First-principles data

[r2SCAN+SOC] Ba5N2S2 (space group C2/m, monoclinic): mean electron effective mass = 0.39 electron masses
[mTASK] Li2Cs2SSe (space group P4mm, tetragonal): mean electron effective mass = 0.57 electron masses
[AM05] AlVO4 (space group P2/c): mean electron effective mass = 1.76 electron masses
[PBEsol] InKCs2Br3Cl (space group Pm, monoclinic): mean electron effective mass = 0.56 electron masses
[r2SCAN+D3(BJ)-ATM] magnesium scandium hafnium oxide MgSc2HfO6 (space group R-3, rhombohedral): mean electron effective mass = 3.02 electron masses
[r²SCAN] lithium thallium fluoride LiTl4F5 (space group I4/m, tetragonal): mean electron effective mass = 0.39 electron masses
[PBEsol] magnesium lead oxide Mg6PbO8 (space group Fm-3m, cubic): mean electron effective mass = 0.33 electron masses
[mBJ] CsKPdC2 (space group P3m1): mean electron effective mass = 0.61 electron masses
[PBEsol] magnesium mercury sulfide MgHg2S3 (space group Cmc2_1, orthorhombic): mean electron effective mass = 0.11 electron masses
[r²SCAN] indium aluminum gallium selenide In2AlGaSe4 (space group P1, triclinic): mean electron effective mass = 0.28 electron masses
[r2SCAN+rVV10] CdGe2O2Br2 (space group C2/m): mean electron effective mass = 0.46 electron masses
[r2SCAN+rVV10] cadmium zinc indium oxide CdZnIn4O8 (space group R3m, rhombohedral): mean electron effective mass = 0.19 electron masses